Computed values

La4RuIn12 (Im-3m) / r²SCAN / N_5d(E_F) of La in states/(eV·La atom) 0.70 / N_4f(E_F) of La in states/(eV·La atom) 0.12 / N_4d(E_F) of Ru in states/(eV·Ru atom) 1.66 / N_5s(E_F) of In in states/(eV·In atom) 0.059 / N_5p(E_F) of In in states/(eV·In atom) 0.36
Y₅NbN₆ (C2/m) / r²SCAN / electronic DOS at the Fermi energy 0.23 per eV per atom
Rb₂CuCl₅ (I4mm) / r2SCAN+rVV10 / effective mass of holes in the a–b plane 3.3 m0 / hole effective mass along [001] 1.8 m0
Ag4SF2 (P21/m) / HSE / calculated E_gap 0.71 eV
SrBi₅O₉ (P1) / r2SCAN+rVV10 / bandgap pressure coefficient α_P -60.4 meV/GPa / calculated hydrostatic deformation potential of the gap (dE_g/dlnV) 3.17 eV / calculated derivative of the smallest direct gap with respect to ln V 2.73 eV / relative change in magnetic moment per unit volumetric strain, (dM/M)/(dV/V) 0.02 / K 52.5 GPa
Sc₂FeRuRh₄B₂ (P4/mbm) / r²SCAN / per-atom electron population of the occupied Rh(4d) states 8.3 / DOS-weighted average of E − E_F over occupied Rh 4d states -3.09 eV / per-atom electron population of the occupied B(2p) states 2.5 / DOS-weighted average of E − E_F over occupied B 2p states -4.35 eV
GaAlS₃ (Cc) / r²SCAN / density of states effective mass for electrons 0.43 m0 / CB effective density of states at 300 K 7.1e+18 per cm³ / E_CB2 − E_CB1 0.23 eV / effective mass of a hole (m*_h) 1.7 m0 / hole DOS effective mass 3.8 m0 / VB effective density of states at 300 K 1.9e+20 per cm³
C₄H₈N₁₀O₄ (P2₁/c) / r2SCAN+rVV10 / elastic constant C44 24.0 GPa / elastic constant C55 17.8 GPa / elastic constant C66 12.7 GPa / elastic constant C15 -6.6 GPa / elastic constant C25 -21.3 GPa / elastic constant C35 -15.5 GPa